compound & case & theory & shortest As-F distance (center to ligand) [Å] & longest As-F distance (center to ligand) [Å] & smallest F-As-F angle [degrees] & largest F-As-F angle [degrees] \\
\hline
gaseous AsF3⁻ & doublet, anion of: arsenic trifluoride & ωB97X-D3(BJ) & 1.773 & 1.923 & 86 & 172 \\